## GaN (gallium nitride), Mg–vacancy defect pair (Mg_Ga–Va_N), charge +1, spin 1/2, about Cs symmetry, nucleus: Ga with 4 N at 1.93 to 2.00 Å, 5.29 Å from the atom with the most spin, mean of 2 alike
DD-PBE0 on HSE06 geometries results
remark: this charge is never the stable one; rough, as it's sensitive to the k-mesh; the isotropic part lacks core polarization
isotropic hf interaction constant a of ⁶⁹Ga: 17.6 MHz
⁶⁹Ga anisotropic hyperfine parameter b (A∥ = a + 2b): 1.61 MHz